First-principles data

orthorhombic Ag2CdSBr2 (Cmc21, #36)
functional: r²SCAN+rVV10
formation energy: -0.50 eV per atom

tetragonal VRh4Al5 (P4/mmm, #123)
functional: r²SCAN
states at the Fermi level per eV per atom of its element (V 3d): 1.23
states at the Fermi level per eV per atom of its element (Rh 4d): 0.27
states at the Fermi level per eV per atom of its element (Al 3p): 0.14